DFT results

With PBE0-D3(BJ)//ωB97X-D3(BJ), we obtain for dissociative ionization of gaseous Cr(CO)5(PF3) to Cr(CO)4(PF3)⁺ + CO + 2e⁻ by electron impact (remark: not checked against measurements; the double hybrid and the other functionals disagree; a ground state's spin is unsure) a thermodynamic energy threshold E_thr at 0 K of 9.93 eV.

Calculations on the reaction La(tfac)2* + F* → La vacancy + LaF(tfac)2(g) (tfac = trifluoroacetylacetonate) at a top La atom (originally bonded to 9 F) on (0001) LaF3 (cell area 1.33 nm²) with r²SCAN+rVV10 (remark: not checked against measurements; a state may be metastable) yield a desorption energy (E_des) of the etch product of 5.78 eV.

Calculations on a Ga atom (with a share of the trapped electrons; neighbours O at 1.91, 1.93 and 1.94 Å; nearest metal Ga at 2.45 Å; 1.86 Å from the defect) at an O vacancy (charge 0; the missing O was bonded to 3 Ga; nearest metals Ga at 1.4 Å, Ga at 1.9 Å, Ga at 2.3 Å, In at 3.4 Å and Ga at 3.7 Å) in amorphous In-Ga oxide (In:Ga = 1:1) with r²SCAN ΔSCF (remark: not checked against measurements; a learned potential made the glass) yield an EB(Ga 2p) − ⟨EB(Ga 2p, defect-free film)⟩ of -0.46 eV.

With harmonic transition-state theory on RPBE//rev-vdW-DF2, we obtain for the reaction SiOCH3* → CH3O* + Si* on Si-terminated ZrSi2(021) (axes c < a < b) a lg(k_fwd/s⁻¹) at 200 °C of -2.9, a lg(k_fwd/s⁻¹) at 300 °C of -0.3, a lg(k_fwd/s⁻¹) at 400 °C of 1.5 and a log10 kb (s⁻¹ per site, unit coverages) at 300 °C of -1.2.

Calculations on the added Co atom (originally bonded to 4 Cl) carrying 1 H (the surface has 1 Cl fewer) on CoCl2(10-14) carrying one additional CoCl2 formula unit (cell area 1.49 nm²) with r²SCAN+rVV10 yield a QTAIM charge of the Co atom of 0.98 e, a displacement of the Co atom away from the surface of -0.09 angstrom, a minimum Co-surface bond length of 2.21 angstrom and a number of unbroken bonds between the Co atom and the surface of 3.

With r²SCAN+rVV10, we obtain for the reaction H2O(g) → O(surface) + H2(g) on Rh(111) slab, initially bare, with O surface coverage of 8.0 atoms per square nanometre (cell area 0.75 nm²) (remark: this method missed its lab check; r2SCAN+rVV10's magnetism here may be an artefact) a mean reaction energy between zero coverage and this coverage of 0.48 eV.

Calculations on the reaction Si-O + HCl → Si-Cl + H-O of one molecule with one Si-O bond in a-MgSiO3 (at one 1.55 Å bond of the attacked SiO4 unit, selected for low transition-state energy, the leaving O bridging 1 Si and 1 Mg at an angle of 151°) with r²SCAN+rVV10 (remark: a learned potential made the glass) yield a theoretical Eg (Γ point, unreacted cell without the molecule) of 4.24 eV.

Calculations on cation-codoped polar orthorhombic HfO2 containing Y (3.12% of cation sites) and V (3.12% of cation sites) (unstressed, disorder represented by a single Hf30YVO64 quasirandom cell) with r²SCAN+rVV10 yield a volumetric mass density of 10.165 g/cm^3 and an effective polar phonon frequency ω_eff of 292 cm^-1.